## hydroxylated monoclinic HfO2 (001) facet with 7.6 μ-OH groups per nm², surface Hf atom (bonded to 6 O, and to F of the adsorbate; 1.1 Å below the adsorbate-free surface's top heavy atom) beside reacted ClF3 (split into ClF2 (on Hf and O) and F (on Hf)), coverage 0.95 per nm²
r2SCAN ΔSCF on r2SCAN+rVV10 geometries results
remark: its lab check passed, but had no case like this; other products may be lower; less sure for a transition metal in a compound
hafnium 4f7/2 core-electron binding energy shift (ΔCEBE) from the same level in the substrate: 0.66 eV
initial-state part of BE(Hf 4f7/2) − BE(substrate Hf 4f7/2): 0.45 eV
Hf 4f7/2 final-state shift vs. the substrate line: 0.21 eV

## single Al adatom on Si(100)-(2×1), with one OH and one H on each dimer, and every OH on the same side of the row
r2SCAN+rVV10 results
remark: this method missed its lab check on barriers; the adatom is only metastable, as it can react with the surface; a lower route may have been missed; may depend on the cell and k-mesh
Ed (hopping, easiest direction): 0.622 eV

## Si4O5N2 on a Si(001) substrate, Si dangling bond (backed by three Si, a model of the Pb1 centre) with Sb in place of the Si near the interface, 1.1 Å into the Si from interface 2
HISS results
remark: one site in one model; shallow levels aren't counted
defect charge stable across the Si bandgap: 0.00 e

## β-Si3N4 in P63/m, complex of germanium replacing silicon and phosphorus replacing silicon (Ge_Si–P_Si), net spin 1 μB at charge 0 and 0 μB at charge -1, in a metastable form at charge -1
r2SCAN + one-dimensional multiphonon theory with HSE06 coupling results
remark: one charge is never the lowest (negative U); near or past the s-wave limit, so it only shows fast capture; such values missed their lab check badly, and real capture can be far faster
direct multiphonon electron capture cross-section at 300 K, charge state 0: 1.7e-13 cm²

## C in Fd-3m, complex of a substitutional germanium impurity and a vacancy (Ge_C–V_C), charge +1, spin 1/2, about C2h symmetry, nucleus: C with 3 C at 1.51 to 1.53 Å and 1 Ge at 2.02 Å, with the most spin, mean of 2 alike
HSE results
smallest-magnitude principal value of the ¹³C hyperfine tensor: 58.3 MHz
¹³C hyperfine tensor eigenvalue with the second-largest absolute value: 59.1 MHz
largest-magnitude principal component of the carbon-13 HFC tensor: 139 MHz
core-polarization contribution to the ¹³C isotropic hyperfine coupling constant: -30.3 MHz

## amorphous Ga-Zn oxide (Ga:Zn = 1:2), O atom (bonded to 1 Ga and 2 Zn; 3.36 Å from the defect) at an O vacancy with one H 3.9 Å away (charge -1; as H on metal; the missing O was bonded to 4 Zn; the metals nearest to the vacant site are Zn at 1.6 Å, Zn at 1.8 Å, Zn at 1.9 Å, Zn at 2.1 Å and Zn at 2.9 Å)
LAK on r2SCAN geometries results
remark: such values missed their lab check; a learned potential made the glass; it may ionize in a larger cell; metals trap two of the electrons, and in HSE06 such forms are almost never as stable as charge +1
¹⁷O quadrupole coupling constant (C_Q): 4.23 MHz

## S diffusion along the Σ3 (111)[1-10] symmetric tilt grain boundary in fcc Ir
RPBE results
remark: the same calculation in r2SCAN missed its lab check; the defect probably lies lower away from the boundary
S interstitial/interstitialcy migration energy, [1-10] direction: 1.34 eV
S interstitial/interstitialcy migration energy, [11-2] direction: 1.34 eV

## 4H-SiC, complex of a carbon-on-silicon antisite defect and scandium replacing silicon (C_Si–Sc_Si), 4H polytype, charge 0, spin 1/2, on the hexagonal site of Si and the quasi-cubic site of Si, about Cs symmetry, nucleus: C with 3 Si at 1.86 to 1.87 Å, with the most spin
HSE results
smallest-magnitude principal value of the ¹³C hyperfine tensor: 28.3 MHz
¹³C hyperfine tensor eigenvalue with the second-largest absolute value: 28.6 MHz
largest-magnitude principal component of the carbon-13 HFC tensor: 210 MHz
core-polarization contribution to the ¹³C isotropic hyperfine coupling constant: -69.8 MHz

## reaction Ru(EtCp)(dmpd)* → Ru(EtCp)* + dmpd* on Ru(10-15) precovered with 5.9 O per nm², 1.69 nm² cell, dmpd: 2,4-dimethylpentadienyl
rev-vdW-DF2 results
remark: this method missed its lab check on clean surfaces' barriers; the layer rearranges into a higher form than its reference, and a lower one may exist; the barrier may be far too high, as the path may not begin at the reactant's lowest pose; the search may have missed a lower arrangement of the layer
ETS − EIS, with the adsorbed reactant as initial state: 0.81 eV

## vapor-phase ligand metathesis of SiH2I2 with TiCl4 giving SiHClI2 and TiHCl3
transition-state theory with Eckart tunneling on CCSD(T)//ωB97X-D3(BJ) results
remark: not checked against measurements; part of the path wasn't followed, so the barrier may be higher; its basis overbinds saddles with such heavy atoms, so the barrier is probably too low
common logarithm of the high-pressure limiting rate coefficient in cm³ molecule⁻¹ s⁻¹ at 100 °C: -30.0
common logarithm of the high-pressure limiting rate coefficient in cm³ molecule⁻¹ s⁻¹ at 200 °C: -26.8
common logarithm of the high-pressure limiting rate coefficient in cm³ molecule⁻¹ s⁻¹ at 300 °C: -24.8
common logarithm of the high-pressure limiting rate coefficient in cm³ molecule⁻¹ s⁻¹ at 400 °C: -23.3

## protolysis of CpRh(CO)2 by HBr in the gas phase, giving RhBr(CO)2 and cyclopentadiene
ωB97M-V//ωB97X-D3(BJ) results
remark: this method missed its lab check on transition metals' reaction enthalpies
298 K reaction enthalpy: 80.3 kJ/mol
reaction Gibbs energy ΔrG at 100 °C and 1 bar: 67.8 kJ/mol
reaction Gibbs energy ΔrG at 200 °C and 1 bar: 64.5 kJ/mol
reaction Gibbs energy ΔrG at 300 °C and 1 bar: 61.4 kJ/mol
reaction Gibbs energy ΔrG at 400 °C and 1 bar: 58.5 kJ/mol

## sapphire (Al2O3), complex of gallium replacing aluminum and lanthanum replacing aluminum (Ga_Al–La_Al), charge +1, spin 1/2, about C1 symmetry, nucleus: Al with 6 O at 1.79 to 2.04 Å, 2.0 Å from the atom with the most spin
HSE results
e²qQ/h of ²⁷Al: 5.48 MHz
asymmetry of the EFG tensor: 0.65
Voronoi spin population of the atom: -0.007 electrons
Ns↑ − Ns↓ in the atom's PAW sphere: -0.002 electrons
spin-up minus spin-down p occupation in the atom's PAW sphere: -0.003 electrons
d-orbital spin population in the atom's PAW sphere: -0.002 electrons